DFT results

Task: estimate the rev-vdW-DF2//r2SCAN+rVV10 result for the reaction Ba* + 2 F* + CH4(g) → Ba vacancy + BaF(CH3)(g) + HF(g) at a top Ba atom (originally bonded to 7 F) on BaF$_{2}$(111) (periodic surface cell, 1.48 nm² in area) (remark: r2SCAN+rVV10 missed its lab check on which materials etch).
Answer: overall reaction energy per atom removed 8.34 eV

Q: What does optB88-vdW//rev-vdW-DF2 give for cyclo[CH$_{2}$CHCHCHCHCH](ad) → C$_{6}$H$_{6}$(ad) + H(ad) on copper (111) (remark: not checked against measurements)?
A: The ΔE$_{rxn}$ (species adsorbed separately) is -0.63 eV.

Q: What does PBE0-D3(BJ)/SMD//B3LYP-D4 give for aqueous Si-O scission with NH$_{3}$ as the etching species (SiF$_{3}$-OSiH$_{3}$ cluster for SiO$_{2}$) (3 additional explicit water molecules, 1 M etchant, associative mechanism) (remark: this method missed its lab check; no saddle was found, so a constrained structure stands in for it)?
A: The ΔG$_{TS1}$ relative to the sum of the isolated reactants (Si–O bond making, T = 25 °C) is 36.1 kJ/mol.

Q: What does GGA-PBEsol give for randomly placed Sc vacancies in Al3Sc (Pm-3m) (2.9 per 100 lattice sites, or 12% of the Sc sites)?
A: The RMS atomic displacement from lattice sites is 0.05 Å and the largest principal strain against the perfect crystal at equal volume (in any cell, uncertain by up to 2 points) is 0.2 %.